Computed values

compound	symmetry	case	functional	remark	result
Pd2Ni6N	-	slab cut parallel to the (111) plane, roughly 8 angstroms thick, using the ordered phase's crystallographic axes, outermost nickel atoms replaced by vanadium	HSEsol	doubtful: this k-mesh is coarse for a metal	work function φ 5.03 eV
Tl2ReCl2Br4	C2/m	(110) surface, 17.2 Å film	DFT-r2SCAN	not the ground state	largest atomic spin magnetic moment 2.039 Bohr magnetons